crystal, symmetry, system, functional, E_vac − E_F [eV]
(001)-oriented ZrBi surface, "P4/nmm, tetragonal", 12.5 Å thick film, PBEsol, 4.48